At the DFT-r2SCAN level, antifluorite dicalcium stannide shows a modulus of rigidity (G) of 23 GPa and a Young's modulus E of 57 GPa.
At the DFT-r2SCAN level, Hf15RuSi16 in Cm shows a modulus of rigidity (G) of 87 GPa and a Young's modulus E of 220 GPa.
According to r²SCAN+rVV10, Sc5O7 in C2/m has a modulus of rigidity (G) of 90 GPa and a Young's modulus E of 227 GPa.
According to DFT-r2SCAN, N32VZr31 in Pm-3m has a modulus of rigidity (G) of 160 GPa and a Young's modulus E of 399 GPa.